Calculated properties

We ran PBEsol on SrPd<sub>2</sub>In (R-3m) and found that its density of states within about 0.2 eV of the Fermi level is 0.491 states/eV per atom, its mean Fermi velocity is 6.791 10⁵ m/s, its shear modulus (Hill average) is 26.33 GPa, its Young's modulus (Hill average) is 67.98 GPa, its elastic constant C11 is 133.2 GPa and its elastic constant C12 is 62.59 GPa.